Computed values

When gaseous Mo(CO)5(SMe2)⁺ (doublet, cation of: pentacarbonyl(dimethyl sulfide)molybdenum) is calculated with ωB97X-D3(BJ), the Hirshfeld charge on Mo is 0.27 e, the minimum Hirshfeld fragment charge of one carbonyl ligand is 0.05 e, the highest q_Hirshfeld among the carbonyl ligands is 0.10 e, the Hirshfeld group charge of the Me2S ligand is 0.37 e, the Hirshfeld ρ_s(Mo) is 0.66 and the lowest CO ligand spin population (Hirshfeld) is 0.02.
When gaseous MoCl(NCMe)⁻ (quintet, rearranged, anion of: (acetonitrile)chloromolybdenum) is calculated with ωB97X-D3(BJ), the Hirshfeld charge on Mo is 0.15 e, the Hirshfeld charge on Cl is -0.51 e, the Hirshfeld ρ_s(Mo) is 3.75 and the Hirshfeld ρ_s(Cl) is 0.11.